DFT results

Task: estimate the PBEsol result for HfO2: the (−111) surface of monoclinic HfO2 with 2 F, 2 N, 1 O and 1 H added, structure a6862b.
Answer: energy from the start -0.75 eV